Simulation summary

[optB88-vdW//rev-vdW-DF2] PF3 adsorbed on the (110) facet of tetragonal-phase MoSi2 terminated by molybdenum and silicon (remark: the same calculation in rev-vdW-DF2 missed its lab check on binding energies): Gibbs free energy change on adsorption (harmonic) at 200 °C and 10 Pa = -0.47 eV, Gibbs free energy change on adsorption (harmonic) at 300 °C and 10 Pa = -0.22 eV, Gibbs free energy change on adsorption (harmonic) at 400 °C and 10 Pa = 0.02 eV